Calculated properties

With GGA-PBEsol, we obtain for Se substituting for Zn in ZnGeO3 [Pnma] (1 in 8) a substitutional energy of 4.37 eV. With r²SCAN, we obtain for a neutral Ir vacancy in Ir2AuZn3 [Cmmm] (24-atom cell) a largest displacement magnitude among host-lattice atoms of 0.150 angstrom.